Compound	Case	Functional	Result
[Mn(NO3)(H2O)5]⁺ dissolved in water	octahedral, sextet, ligand bound by 1 O; ligand, in any protonation state: nitrate	B3LYP-D4/C-PCM with no outer waters	bond distance d(O–H) for the H with the most positive atomic charge 0.971 Å; zero-point energy correction 356.8 kJ/mol; CN of Mn 6
aqueous-phase [Sn(OH)2(H2O)]	distorted trigonal pyramidal, singlet	B3LYP-D4/C-PCM with no outer waters	bond distance d(O–H) for the H with the most positive atomic charge 0.973 Å; zero-point energy correction 127.3 kJ/mol; CN of Sn 3